First-principles data

Mg2TeS (space group R3m); r2SCAN+rVV10; Mg–S nearest-neighbor distance: 2.44 Å; Mg–Te nearest-neighbor distance: 2.71 Å
monoclinic Na2Sc2TcO6 (space group C2/m); r²SCAN; Tc–O nearest-neighbor distance: 2.02 Å; Sc–O nearest-neighbor distance: 2.09 Å; Na–O nearest-neighbor distance: 2.41 Å
CsB3H8 (space group Cmcm); r²SCAN; B–H nearest-neighbor distance: 1.20 Å; Cs–H nearest-neighbor distance: 2.98 Å
rhombohedral Rb3Sc3HfSe8 (space group R-3m); r2SCAN+rVV10; Hf–Se nearest-neighbor distance: 2.69 Å; Sc–Se nearest-neighbor distance: 2.71 Å; Rb–Se nearest-neighbor distance: 3.37 Å
orthorhombic ScAlSi (space group Cmcm); r²SCAN; Al–Si nearest-neighbor distance: 2.59 Å; Sc–Si nearest-neighbor distance: 2.74 Å
FePd2Cu2 (space group C2/m); r²SCAN; first-neighbor distance r(Cu–Cu): 2.57 Å; Fe–Pd nearest-neighbor distance: 2.57 Å
tetragonal Y4HfIr5 (space group P4/mmm); r²SCAN; Hf–Ir nearest-neighbor distance: 2.80 Å; Y–Ir nearest-neighbor distance: 2.92 Å
monoclinic BaInAmO4 (space group P2_1/c); r²SCAN; In–O nearest-neighbor distance: 2.11 Å; Am–O nearest-neighbor distance: 2.24 Å; Ba–O nearest-neighbor distance: 2.66 Å
orthorhombic SrPt2Al5 (space group Immm); r²SCAN; Pt–Al nearest-neighbor distance: 2.39 Å; Sr–Pt nearest-neighbor distance: 3.35 Å
tetragonal Sc2Ni9Sn (space group P4/mmm); r²SCAN; first-neighbor distance r(Ni–Ni): 2.58 Å; Sc–Ni nearest-neighbor distance: 2.59 Å; Ni–Sn nearest-neighbor distance: 2.60 Å
monoclinic RbSeO2F (space group P2_1/m); r²SCAN; Se–O nearest-neighbor distance: 1.64 Å; Se–F nearest-neighbor distance: 1.89 Å; Rb–O nearest-neighbor distance: 2.94 Å
orthorhombic CaMnO(BO3) (space group Pnma); r2SCAN+U; B–O nearest-neighbor distance: 1.38 Å; Mn–O nearest-neighbor distance: 1.87 Å; Ca–O nearest-neighbor distance: 2.33 Å